Calculated properties

| Formula | Case | Method | Remark | Estimated kinetic energy of outward center-of-mass motion of escaped HfO2 for a recoil of 20.01 eV [eV] | Estimated kinetic energy of outward center-of-mass motion of escaped HfO2 for a recoil of 33.35 eV [eV] |
|---|---|---|---|---|---|
| reconstructed bare m-HfO2 (001), with O swapped for 2 Br at 0.9 nm⁻² | recoil ejection of Hf from the surface, kick along the outward normal to the Hf atom, which has 5 Hf-O and 1 Hf-Br bonds to the surface and lies 1.92 Å below the highest atom, 1.06 nm² cell at 0 K | r2SCAN molecular dynamics | not checked against measurements | 5.48 | 18.68 |